{"formula": "B substituting for Si at the coincidence interface of C54 TiSi2(001) with Si-terminated 3C-SiC(111)", "case": "substituting for Si 1.1 Å from the interface plane, one solute atom per 0.59 nm², matched at 3:7 surface cells, rotated by 10.7°, SiC strained by 1.6% and 1%, with a the shortest axis and c the longest", "xc": "r²SCAN", "remark": "not checked against measurements; an idealized interface, with no sites tried inside the SiC", "solute binding energy relative to a substitutional site in bulk TiSi2, negative if bound [eV]": -0.90}
{"formula": "α-aluminum(III) oxide", "case": "H interstitial adjacent to a H interstitial, charge 0, Ci symmetry, local vibrational mode: the 3rd highest of 5, a hindered rotation of H2, far from harmonic", "xc": "RPBE at r2SCAN's lattice", "harmonic frequency ω [cm⁻¹]": 1257}
{"formula": "methylated amorphous SiO2 with 2.8 Si-CH3/nm² and 1.4 OH/nm² (model of SiOCH)", "case": "bis(cyclopentadienyl)cobalt adsorbed on a full inhibitor layer of bis(dimethylamino)dimethylsilane (bound by SiMe2(NMe2)2 + H* → SiC4H12N* + C2H7N; 0.7 per nm²), in-plane cell area 1.45 nm²", "xc": "r2SCAN+rVV10", "remark": "one patch of a glass that a learned potential made; the slab may have a lower form", "shortest distance from the molecule's H to the surface's O [angstrom]": 2.49, "Co height of the precursor above the pristine layer's top heavy atom [angstrom]": 0.2, "net molecular charge in the adsorbed state (Bader partitioning) [e]": 0.01}
{"formula": "Au/Cu(111) (single adatom, B step, triangular microfacet)", "xc": "transition-state theory on PBEsol with r2SCAN+rVV10's prefactor", "remark": "the same calculation in r2SCAN+rVV10 missed its lab check on barriers; only a scale, as the barrier is under 3 kT", "per-path rate constant for adatom hopping on the terrace at 25 °C [s⁻¹]": 1.1e+11, "per-path rate constant for adatom hopping on the terrace at 100 °C [s⁻¹]": 1.7e+11, "per-path rate constant for adatom hopping on the terrace at 250 °C [s⁻¹]": 2.9e+11, "per-path rate constant for adatom hopping on the terrace at 400 °C [s⁻¹]": 4e+11}
{"formula": "an isolated pair of neutral I and W atoms", "case": "lowest electronic state found, head-on collision, by centre-of-mass energy", "xc": "scalar-relativistic PBE0", "remark": "not checked against measurements; lacks spin-orbit coupling, which matters here", "r_min at 1 eV [angstrom]": 2.044, "r_min at 3 eV [angstrom]": 1.962, "r_min at 10 eV [angstrom]": 1.792, "r_min at 30 eV [angstrom]": 1.565, "r_min at 100 eV [angstrom]": 1.273}
{"formula": "the reaction CCCHO* → CHCC* + O* on Mo(111)", "xc": "harmonic transition-state theory on rev-vdW-DF2", "remark": "this method missed its lab check on barriers", "log10 kf(200 °C) in s⁻¹": 8.5, "log10 kf(300 °C) in s⁻¹": 9.4, "log10 kf(400 °C) in s⁻¹": 10.0, "log10 of the backward rate constant in site⁻¹ s⁻¹ at 300 °C and unit coverages": 0.5}
{"formula": "bixbyite diindium trioxide", "sg": "Ia-3, no. 206", "case": "W interstitial", "xc": "r²SCAN", "remark": "this charge state isn't settled", "closest tungsten–oxygen distance, charge state +6 [angstrom]": 1.87, "closest tungsten–oxygen distance, charge state +5 [angstrom]": 1.91, "closest tungsten–oxygen distance, charge state +4 [angstrom]": 1.92}
{"formula": "the gas-phase oxidative addition IrCl(CO)3 + HCl → IrHCl2(CO)3", "xc": "ωB97X-D3(BJ)", "Δ‡S at 298 K and 1 bar (singlet PES, referenced to separated reactants) [J/(mol K)]": -144.0, "change in zero-point energy on going from the free reactants to the singlet transition state [kJ mol⁻¹]": 1.3}
{"formula": "one Ca atom on a free-standing pristine TiS2 monolayer with the octahedral 1T structure", "case": "adsorption site, 48-atom periodic sheet", "xc": "r2SCAN+rVV10", "work function Φ from the vacuum level on the atom's side [eV]": 4.24}
{"formula": "4H-carborundum", "sg": "P63mc, no. 186", "case": "Fe interstitial, net magnetization 0 μB (q = +2), 1 μB (q = +1), metastable geometry for q = +1", "xc": "DD-r2SCAN", "remark": "a lower electronic state was found", "mass-weighted displacement ΔQ between charge states +2 and +1 [amu^½ Å]": 0.85, "largest atom displacement on changing charge state, +2/+1 [angstrom]": 0.07}
{"formula": "amorphous InGaZnO4 (cooled at 3 K/ps)", "case": "O atom (bonded to 2 In and 1 Ga; 2.97 Å from the defect) at interstitial H (charge -1; as a hydroxyl; nearest metals In at 2.3 Å, Ga at 2.5 Å, In at 2.5 Å, Ga at 2.8 Å and Zn at 3.0 Å)", "xc": "r²SCAN", "remark": "not checked against measurements; a learned potential made the glass; metals trap two of the electrons, and in HSE06 such forms are almost never as stable as charge +1; without the cell's charged background, about 0.2 eV higher per unit of positive charge; with the core hole its sign may differ", "O 1s BE shift (initial state only) vs. mean O BE of the defect-free film [eV]": -0.23, "initial-state chemical shift of the O 1s XPS binding energy from the same atom's defect-free value [eV]": 0.05}
{"formula": "α-MoO3 (010), clean surface", "case": "ligand transfer O* + CCl4 → O-CCl3* + Cl*, which hands Cl to a top Mo atom (originally bonded to 6 O), 1.29 nm² slab cell", "xc": "r2SCAN+rVV10", "remark": "the slab may be too thin", "new chlorine–molybdenum bond length in the product [angstrom]": 2.31, "new carbon–oxygen bond length in the product [angstrom]": 1.37}
{"formula": "Si3H8* → SiH3SiH2* + SiH3* on Co/Si-terminated CoSi(100)", "xc": "r2SCAN+rVV10//rev-vdW-DF2", "remark": "the same calculation in rev-vdW-DF2 missed its lab check; an adsorbate has partly split; it probably has a faster way to split; the slab's lower magnetic state isn't used", "ETS − EIS, with the adsorbed reactant as initial state [eV]": 0.49}
{"formula": "monoclinic hafnium(IV) oxide", "sg": "P21/c, no. 14", "case": "Hf monovacancy, net magnetization 1 μB (q = -1), 0 μB (q = -2), metastable geometry for q = -2", "xc": "HSE06", "remark": "one charge is never the lowest (negative U); such values missed their lab check", "relaxation energy in charge state -1, from the equilibrium geometry of charge state -2 [eV]": 1.73, "relaxation energy in charge state -2, from the equilibrium geometry of charge state -1 [eV]": 1.93}
{"formula": "fragmentation of an isolated C3F6 molecule into C2F3⁻ and CF3 upon electron attachment", "case": "parent molecule: hexafluoropropene", "xc": "B2GP-PLYP-D3(BJ)//ωB97X-D3(BJ)", "remark": "not checked against measurements", "0 K thermochemical threshold energy [eV]": 2.30}
{"formula": "gaseous ZrCl(NH2)3", "xc": "PBE0-D3(BJ)", "magnitude of the dipole moment [D]": 2.86, "E_HOMO [eV]": -7.42, "calculated energy difference between the LUMO and the HOMO [eV]": 6.86, "zero-point correction [kJ mol⁻¹]": 196.8, "standard molar entropy at 298 K [J/(mol K)]": 394, "strongest infrared absorption peak, harmonic wavenumber [cm⁻¹]": 640}